crystal  space group  case  functional  remark  result
PbO  Pmn21  sheet, 2 layers  PBE+D3(BJ)  -  average distance from each atom to its closest neighbor 2.245 Å; thickness excluding van der Waals radii 8.766 Å; average spacing between adjacent layers 5.999 Å
GaAlNP  P3m1  (11-20) surface, 3.5 Å film  HSE03  -  calculated smallest valence-to-conduction band gap at the same k-point 3.266 eV
(100) WHfO₄ surface  Pmn2₁, No. 31  6.1 Å film  DFT (PBE)  -  calculated energy gap 0.26 eV
PdSeS  P2₁/c, No. 14  V_Pd× center (site 2 of 2), 24-atom cell, from the pure elements  r2SCAN+rVV10  doubtful: it includes the strain energy of another functional's geometry  formation enthalpy 1.55 eV
PdP₂  C2/c, No. 15  -  HSE06@PBE  -  calculated smallest valence-to-conduction band gap at the same k-point 1.545 eV
(110) cubic GaSb surface  -  17.3 Å film  DFT-LDA  -  specific surface energy 0.66 J m-2
SrAl₂Si₂  P3̄m1, No. 164  -  LAK  -  DOS near EF (about ±0.4 eV) 0.067 states/eV per atom
Cu₂InAlO₄  C2/m, No. 12  -  MACE-MPA-0+D3(BJ) (machine-learned potential)  -  min. optical phonon freq. at Γ (imag. as negative) 82.02 1/cm